Computed values

[ωB97X-D3(BJ)] insertion RuOF4(g) + SiH2(g) → RuO(SiH2F)F3(g) (remark: a species has a lower, rearranged form): Hirshfeld charge of the ruthenium atom in the product = 0.77 e, Hirshfeld charge of the silicon atom in the product = 0.40 e
[ωB97X-D3(BJ)] the gas-phase reaction Ru(C2H5)Cp(CO) + cyclo[NHSiH2NHSiH2] → RuH(cyclo[NSiH2NHSiH2])(C2H5)Cp(CO), second reactant: a molecular model of a silazane ring of two Si; surface modeled: silicon nitride (remark: a species has a lower, rearranged form): Hirshfeld charge of the ruthenium atom in the product = 0.44 e
[ωB97X-D3(BJ)] oxidative addition Ru(CO)3(g) + H2(g) → RuH2(CO)3(g): Hirshfeld charge of the ruthenium atom in the product = 0.21 e
[ωB97X-D3(BJ)] gas-phase reaction Ru(tmm)(CO)2 + HOSiH2OSiH2OH → RuH(OSiH2OSiH2OH)(tmm)(CO)2, second reactant: a molecular model of a pair of neighbouring silanols; surface modeled: silica; tmm: trimethylenemethane (remark: the new group bends back onto the metal, which a surface may not allow; a species has a lower, rearranged form; a species is a high-lying triplet, not what would really form): Hirshfeld charge of the ruthenium atom in the product = 0.37 e